crystal & symmetry & case & functional & remark & result & measured \\
\hline
Se17Cl & C2 & - & GGA-PBEsol & - & calculated largest spacing between adjacent energy levels near the Fermi level 0.280 eV; calculated ε(lowest unoccupied) − ε(highest occupied) 0.000 eV & - \\
WS₂ & P6₃/mmc & - & HSE & - & calculated largest spacing between adjacent energy levels near the Fermi level 1.501 eV; calculated ε(lowest unoccupied) − ε(highest occupied) 1.501 eV & band gap = 1.35 eV (2H, single crystal, 300 K, indirect, optical absorption) \\
hexagonal GeO₂ & - & Cuᵢ⁰, cell size N_atoms = 27 & GGA-PBE & - & calculated largest spacing between adjacent energy levels near the Fermi level 0.843 eV; calculated ε(lowest unoccupied) − ε(highest occupied) 0.000 eV & undoped GeO2 (hexagonal, quartz type, P3121): band gap = 6.6 eV \\
WMoS4 & - & neutral W-on-Mo antisite in a sheet, 36-atom cell & r²SCAN & - & calculated largest spacing between adjacent energy levels near the Fermi level 1.745 eV; calculated ε(lowest unoccupied) − ε(highest occupied) 1.745 eV & - \\
calcite-type AlBO₃ & - & - & PBE0@PBE & - & calculated largest spacing between adjacent energy levels near the Fermi level 8.771 eV; calculated ε(lowest unoccupied) − ε(highest occupied) 8.771 eV & - \\
Y3Sc2AlN6 & P3m1 & - & PBE0 & - & calculated largest spacing between adjacent energy levels near the Fermi level 1.843 eV; calculated ε(lowest unoccupied) − ε(highest occupied) 1.843 eV & - \\
Si6Ge5Sn & P3m1 & neutral Ge-on-Si antisite (site 2 of 6), 36-atom cell & GGA-PBE & - & calculated largest spacing between adjacent energy levels near the Fermi level 0.203 eV; calculated ε(lowest unoccupied) − ε(highest occupied) 0.203 eV & - \\
InAl₂N₃ & P3m1 & Pb_Al (site 2 of 4), 25% Pb-doped & HSE & doubtful: the run may have ended in a false, metastable or unconverged electronic or spin state & calculated largest spacing between adjacent energy levels near the Fermi level 0.334 eV; calculated ε(lowest unoccupied) − ε(highest occupied) 0.000 eV; total spin moment per cell 0.040 Bohr magnetons; largest local spin magnetic moment μ_spin 0.022 Bohr magnetons & - \\